| crystal | space group | system | method | E$_{vac}$ − E$_F$ [eV] |
|---|---|---|---|---|
| intermetallic RhCoCu2Al6 | P3m1, No. 156 | (11-20) face, 4.1 Å film | r2SCAN meta-GGA | 4.59 |
| LaY4Ag | P4/mmm | (110) surface, 10.1 Å film | HISS+SOC | 2.80 |
| V2Ni3 | Cmcm | (110) surface, 8.3 Å film | r2SCAN meta-GGA | 3.92 |
| BaLa$_8$Ir$_4$(110) surface | C2/m | slab thickness = 12.3 Å | HSE06 hybrid DFT | 2.59 |